Computed values

crystal; space group; system; theory; total energy per atom referenced to zero strain [meV atom⁻¹]; average of the two in-plane principal stresses (tension taken as positive) [GPa]
Li2HOCl; Pnma; +1.2% biaxial strain parallel to (001); GGA-PBEsol; 0.279; 0.400
brookite titanium dioxide; -; -1.5% biaxial strain parallel to (100); rigid-ion Morse (force field); 5.847; -5.899
tetragonal tungsten disilicide; -; (100) plane strained biaxially by -2.25%, remaining dimensions unchanged; PET-OMat-S (machine-learned potential); 24.69; -13.58
NbW; I41/amd; -1% biaxial strain parallel to (110); SevenNet-l3i5 (machine-learned potential); 2.826; -2.717